DFT results

RuIr [P-3m1] was studied in PET-OMAD-S (machine-learned potential), where its energy of formation equals -0.01 eV/atom. TiCo4Al3 [I4/mmm] was studied in PBEsol+SOC, where its density of states within about 0.4 eV of the Fermi level equals 0.597 states/eV per atom, its largest spin moment on one atom equals 0.284 μB and its largest orbital moment on one atom, in size equals 0.007 μB. Within PBEsol, TiMnSb [P63/mmc] (remark: doubtful) is found to have a net moment of 0.62 μB/atom. An ultrathin sheet of ordered GaSe0.75S0.25 [Cm] (layer count 2) was studied in r2SCAN (remark: doubtful), where its ionization energy equals 5.90 eV.